Calculations on tetragonal CoCsC₄O₄ in I-4 with r2SCAN yield an electrons per atom (filled shells, Cs 5p) of 6.0, a band centre from the valence band top (filled shells, Cs 5p) of -7.74 eV, an electrons per atom (filled shells, Co 3d) of 7.8, a band centre from the valence band top (filled shells, Co 3d) of -1.71 eV, an electrons per atom (filled shells, C 2p) of 2.3 and a band centre from the valence band top (filled shells, C 2p) of -5.34 eV.
Calculations on KCm2NbO6 in C2/m with r2SCAN yield an electrons per atom (filled shells, Nb 4d) of 2.6, a band centre from the valence band top (filled shells, Nb 4d) of -4.69 eV, an electrons per atom (filled shells, O 2p) of 4.9 and a band centre from the valence band top (filled shells, O 2p) of -3.28 eV.
With r2SCAN, we obtain for tetragonal Ag₂LaCa in P4/mmm an electrons per atom (filled shells, La 5d) of 2.6, a band centre from the Fermi level (filled shells, La 5d) of -1.68 eV, an electrons per atom (filled shells, La 4f) of 0.1, a band centre from the Fermi level (filled shells, La 4f) of -1.67 eV, an electrons per atom (filled shells, Ag 4d) of 9.8 and a band centre from the Fermi level (filled shells, Ag 4d) of -5.06 eV.
With r2SCAN+U, we obtain for rhombohedral NiSbO₂ in R-3m an electrons per atom (filled shells, Ni 3d) of 8.2, a band centre from the Fermi level (filled shells, Ni 3d) of -3.21 eV, an electrons per atom (filled shells, Sb 5s) of 1.5, a band centre from the Fermi level (filled shells, Sb 5s) of -8.56 eV, an electrons per atom (filled shells, Sb 5p) of 2.2 and a band centre from the Fermi level (filled shells, Sb 5p) of -4.48 eV.
With r2SCAN+rVV10, we obtain for monoclinic C₈H₄F₃N in P2₁/c an electrons per atom (filled shells, C 2p) of 2.6, a band centre from the valence band top (filled shells, C 2p) of -4.30 eV, an electrons per atom (filled shells, H 1s) of 0.7, a band centre from the valence band top (filled shells, H 1s) of -5.11 eV, an electrons per atom (filled shells, N 2p) of 3.5 and a band centre from the valence band top (filled shells, N 2p) of -2.40 eV.
Calculations on monoclinic C₁₄H₁₂N₆O₆Zn in P2₁/c with r2SCAN+rVV10 yield an electrons per atom (filled shells, Zn 3d) of 10, a band centre from the valence band top (filled shells, Zn 3d) of -4.66 eV, an electrons per atom (filled shells, C 2p) of 2.3, a band centre from the valence band top (filled shells, C 2p) of -5.57 eV, an electrons per atom (filled shells, O 2p) of 4.9 and a band centre from the valence band top (filled shells, O 2p) of -4.00 eV.
With r2SCAN, we obtain for La6NiPt2 in P21/c an electrons per atom (filled shells, Pt 5d) of 8.9 and a band centre from the Fermi level (filled shells, Pt 5d) of -3.61 eV.
With r2SCAN, we obtain for cubic Al₃Tm in Pm-3m an electrons per atom (filled shells, Tm 5d) of 2.8, a band centre from the Fermi level (filled shells, Tm 5d) of -2.61 eV, an electrons per atom (filled shells, Al 3p) of 2.0 and a band centre from the Fermi level (filled shells, Al 3p) of -3.41 eV.
Calculations on orthorhombic Bi₃Pd₁₃ in Amm2 with r2SCAN yield an electrons per atom (filled shells, Pd 4d) of 9.4, a band centre from the Fermi level (filled shells, Pd 4d) of -2.55 eV, an electrons per atom (filled shells, Bi 6s) of 1.7, a band centre from the Fermi level (filled shells, Bi 6s) of -11.37 eV, an electrons per atom (filled shells, Bi 6p) of 2.9 and a band centre from the Fermi level (filled shells, Bi 6p) of -4.49 eV.
With r2SCAN, we obtain for YMg2Pt3 in P4/mmm an electrons per atom (filled shells, Y 4d) of 2.2, a band centre from the Fermi level (filled shells, Y 4d) of -3.24 eV, an electrons per atom (filled shells, Pt 5d) of 9.3 and a band centre from the Fermi level (filled shells, Pt 5d) of -3.40 eV.
Calculations on rhombohedral W₃Cr₂O₁₂ in R-3 with r2SCAN+U yield an electrons per atom (filled shells, Cr 3d) of 4.0, a band centre from the valence band top (filled shells, Cr 3d) of -2.13 eV, an electrons per atom (filled shells, W 5d) of 3.1, a band centre from the valence band top (filled shells, W 5d) of -4.46 eV, an electrons per atom (filled shells, O 2p) of 4.8 and a band centre from the valence band top (filled shells, O 2p) of -3.07 eV.
With r2SCAN, we obtain for monoclinic In₃Zn₂Ba₈ in P2/m an electrons per atom (filled shells, In 5p) of 3.1 and a band centre from the Fermi level (filled shells, In 5p) of -0.96 eV.
With r2SCAN, we obtain for monoclinic Sn₇Cu₂La₆ in C2/m an electrons per atom (filled shells, Sn 5s) of 1.4, a band centre from the Fermi level (filled shells, Sn 5s) of -7.37 eV, an electrons per atom (filled shells, Sn 5p) of 2.8 and a band centre from the Fermi level (filled shells, Sn 5p) of -2.21 eV.
Calculations on C6H13NO3 in P-1 with r2SCAN+rVV10 yield an electrons per atom (filled shells, N 2p) of 3.7 and a band centre from the valence band top (filled shells, N 2p) of -6.61 eV.
With r2SCAN, we obtain for monoclinic In₃ScNa₄Si₈O₂₄ in C2 an electrons per atom (filled shells, Sc 3d) of 1.1, a band centre from the valence band top (filled shells, Sc 3d) of -2.71 eV, an electrons per atom (filled shells, In 5s) of 0.5, a band centre from the valence band top (filled shells, In 5s) of -5.34 eV, an electrons per atom (filled shells, In 5p) of 0.7 and a band centre from the valence band top (filled shells, In 5p) of -3.57 eV.
Calculations on tetragonal InCuTi₂ in P4/mmm with r2SCAN yield an electrons per atom (filled shells, Ti 3d) of 2.9, a band centre from the Fermi level (filled shells, Ti 3d) of -1.47 eV, an electrons per atom (filled shells, Cu 3d) of 9.6, a band centre from the Fermi level (filled shells, Cu 3d) of -3.30 eV, an electrons per atom (filled shells, In 5s) of 1.1 and a band centre from the Fermi level (filled shells, In 5s) of -6.32 eV.
With r2SCAN, we obtain for Sc2Ir6C in Fm-3m an electrons per atom (filled shells, Sc 3d) of 1.9, a band centre from the Fermi level (filled shells, Sc 3d) of -2.89 eV, an electrons per atom (filled shells, Ir 5d) of 7.8, a band centre from the Fermi level (filled shells, Ir 5d) of -3.29 eV, an electrons per atom (filled shells, C 2p) of 3.3 and a band centre from the Fermi level (filled shells, C 2p) of -7.01 eV.
With r2SCAN, we obtain for orthorhombic Cu₄Sr₃Sb₄ in Immm an electrons per atom (filled shells, Cu 3d) of 9.8, a band centre from the Fermi level (filled shells, Cu 3d) of -2.92 eV, an electrons per atom (filled shells, Sb 5s) of 1.7, a band centre from the Fermi level (filled shells, Sb 5s) of -9.73 eV, an electrons per atom (filled shells, Sb 5p) of 4.4 and a band centre from the Fermi level (filled shells, Sb 5p) of -2.92 eV.
Calculations on monoclinic Zn₃CuBa₃ in C2/m with r2SCAN yield an electrons per atom (filled shells, Ba 5p) of 6.0, a band centre from the Fermi level (filled shells, Ba 5p) of -14.27 eV, an electrons per atom (filled shells, Cu 3d) of 9.9, a band centre from the Fermi level (filled shells, Cu 3d) of -2.93 eV, an electrons per atom (filled shells, Zn 3d) of 10 and a band centre from the Fermi level (filled shells, Zn 3d) of -7.36 eV.
With r2SCAN, we obtain for tetragonal ZrMgY₂O in P4/mmm an electrons per atom (filled shells, Y 4d) of 2.2, a band centre from the Fermi level (filled shells, Y 4d) of -1.51 eV, an electrons per atom (filled shells, Zr 4d) of 3.0, a band centre from the Fermi level (filled shells, Zr 4d) of -1.39 eV, an electrons per atom (filled shells, O 2p) of 4.9 and a band centre from the Fermi level (filled shells, O 2p) of -6.53 eV.
With r2SCAN+rVV10, we obtain for triclinic TlSeS₂ in P1 an electrons per atom (filled shells, Tl 6s) of 1.9, a band centre from the valence band top (filled shells, Tl 6s) of -4.73 eV, an electrons per atom (filled shells, Tl 6p) of 0.9, an electrons per atom (filled shells, Se 4p) of 4.1, a band centre from the valence band top (filled shells, Se 4p) of -3.24 eV and an electrons per atom (filled shells, S 3p) of 4.2.
With r2SCAN, we obtain for monoclinic Al₄Au₂La₃ in C2/m an electrons per atom (filled shells, La 5d) of 2.2, a band centre from the Fermi level (filled shells, La 5d) of -1.79 eV, an electrons per atom (filled shells, La 4f) of 0.1, a band centre from the Fermi level (filled shells, La 4f) of -1.42 eV, an electrons per atom (filled shells, Au 5d) of 9.5 and a band centre from the Fermi level (filled shells, Au 5d) of -5.30 eV.
With r2SCAN+rVV10, we obtain for orthorhombic Bi₂PdRb₂ in Cmcm an electrons per atom (filled shells, Rb 4p) of 6.0, a band centre from the valence band top (filled shells, Rb 4p) of -11.97 eV, an electrons per atom (filled shells, Pd 4d) of 9.4, a band centre from the valence band top (filled shells, Pd 4d) of -2.02 eV, an electrons per atom (filled shells, Bi 6s) of 1.8 and a band centre from the valence band top (filled shells, Bi 6s) of -10.16 eV.
With r2SCAN, we obtain for orthorhombic CrMoV₆ in Cmmm an electrons per atom (filled shells, V 3d) of 4.0, a band centre from the Fermi level (filled shells, V 3d) of -1.43 eV, an electrons per atom (filled shells, Mo 4d) of 5.5, a band centre from the Fermi level (filled shells, Mo 4d) of -2.20 eV, an electrons per atom (filled shells, Cr 3d) of 5.2 and a band centre from the Fermi level (filled shells, Cr 3d) of -1.74 eV.
With r2SCAN, we obtain for tetragonal Pt₂Rh₄Sc₂B in I4/mmm an electrons per atom (filled shells, B 2p) of 2.5 and a band centre from the Fermi level (filled shells, B 2p) of -5.11 eV.
Calculations on monoclinic Tc₂FeKO₈ in C2/m with r2SCAN+U yield an electrons per atom (filled shells, O 2p) of 4.8 and a band centre from the Fermi level (filled shells, O 2p) of -5.35 eV.
With r2SCAN+U, we obtain for rhombohedral NiBi₂PbO₆ in R3 an electrons per atom (filled shells, Pb 6s) of 1.0, a band centre from the valence band top (filled shells, Pb 6s) of -7.42 eV, an electrons per atom (filled shells, Pb 6p) of 0.9, a band centre from the valence band top (filled shells, Pb 6p) of -3.98 eV, an electrons per atom (filled shells, Bi 6s) of 1.8 and a band centre from the valence band top (filled shells, Bi 6s) of -8.34 eV.
Calculations on PbScPuO6 in P-31c with r2SCAN+U yield an electrons per atom (filled shells, Pb 6s) of 1.8, a band centre from the valence band top (filled shells, Pb 6s) of -5.20 eV, an electrons per atom (filled shells, Pb 6p) of 0.7, a band centre from the valence band top (filled shells, Pb 6p) of -3.33 eV, an electrons per atom (filled shells, Sc 3d) of 1.1 and a band centre from the valence band top (filled shells, Sc 3d) of -2.75 eV.
With r2SCAN, we obtain for hexagonal Ta₃InS₆ in P6₃/mcm an electrons per atom (filled shells, In 5s) of 1.9, a band centre from the Fermi level (filled shells, In 5s) of -3.03 eV, an electrons per atom (filled shells, In 5p) of 0.9, an electrons per atom (filled shells, Ta 5d) of 3.9, an electrons per atom (filled shells, S 3p) of 4.5 and a band centre from the Fermi level (filled shells, S 3p) of -3.58 eV.
With r2SCAN, we obtain for Ce2AuP2O in P-1 an electrons per atom (filled shells, P 3p) of 3.7, a band centre from the valence band top (filled shells, P 3p) of -3.38 eV, an electrons per atom (filled shells, O 2p) of 4.7 and a band centre from the valence band top (filled shells, O 2p) of -4.74 eV.
With r2SCAN+rVV10, we obtain for monoclinic C₁₇H₁₆Br₂N₂ in P2₁ an electrons per atom (filled shells, C 2p) of 2.8, a band centre from the valence band top (filled shells, C 2p) of -5.23 eV, an electrons per atom (filled shells, H 1s) of 0.7, a band centre from the valence band top (filled shells, H 1s) of -5.65 eV, an electrons per atom (filled shells, N 2p) of 3.4 and a band centre from the valence band top (filled shells, N 2p) of -4.39 eV.
With r2SCAN, we obtain for tetragonal Sc₃Y₂ in I4/mmm an electrons per atom (filled shells, Y 4d) of 2.1, a band centre from the Fermi level (filled shells, Y 4d) of -0.92 eV, an electrons per atom (filled shells, Sc 3d) of 1.8 and a band centre from the Fermi level (filled shells, Sc 3d) of -0.82 eV.